Calculated properties

Calculations on antifluorite PtK<sub>2</sub>Br<sub>6</sub> with PBEsol yield a theoretical E<sub>gap</sub> of 0.97 eV.
Calculations on Pb2ZrTiO6 [Pmm2] (+1% biaxial strain in the (010) plane) with PBEsol yield a theoretical E<sub>gap</sub> of 2.33 eV.